With PBEsol+DMFT at 600 K with a fixed double counting, paramagnetic, we obtain for LaCoIn5 in P4/mmm a band gap of the paramagnetic state from DMFT of 0.0 eV, a DMFT mass enhancement 1/Z of 1.2, a Sommerfeld constant per formula unit calculated within DMFT of 7.7 mJ/(mol K²), a maximum DMFT instantaneous local moment √⟨m_z²⟩ of 1.42 μ_B and a largest persistent on-site moment along one axis in the paramagnetic DMFT solution of 0.2 μ_B.